First-principles data

According to DD-PBE0 on HSE06 geometries, the Mg–Hf complex (MgAl–HfAl) in wurtzite aluminum nitride (charge +1, spin 1/2, about Cs symmetry, nucleus: Al with 4 N at 1.87 to 1.91 Å, 1.91 Å from the atom with the most spin, mean of 2 alike) (remark: the isotropic part lacks core polarization) has an a_iso(²⁷Al) of -26.0 MHz and a ²⁷Al dipolar hyperfine coupling b (A∥ = a_iso + 2b) of 1.04 MHz.

According to PBEsol on HSE06 geometries, Tc substituting for Al (TcAl) in α-aluminum oxide (R3̄c, No. 167) (charge 0, spin 1, about C1 symmetry, nucleus: Al with 6 O at 1.85 to 1.96 Å, 2.84 Å from the atom with the most spin) (remark: the isotropic part lacks core polarization) has an a_iso(²⁷Al) of 7.84 MHz and a ²⁷Al dipolar hyperfine coupling b (A∥ = a_iso + 2b) of 0.82 MHz.